Simulation summary

[RPBE on r2SCAN+rVV10 geometries] one Mo atom on free-standing monolayer 1H-MoS2 with two neighbouring empty S columns (remark: not checked against measurements; leaving the opening costs more): energy barrier for passing through the monolayer from its lowest-energy site = 1.83 eV
[r2SCAN on HSE06 geometries] bixbyite diindium trioxide, Ga substituting for In paired with Ga substituting for In (GaIn–GaIn), charge +1, spin 1/2, on the In site with 6 O at a mean 2.18 Å and the In site with 6 O at a mean 2.19 Å, about C1 symmetry, nucleus: In with 6 O at 2.13 to 2.27 Å, 4.78 Å from the atom with the most spin: Voronoi spin population of the atom = 0.001 electrons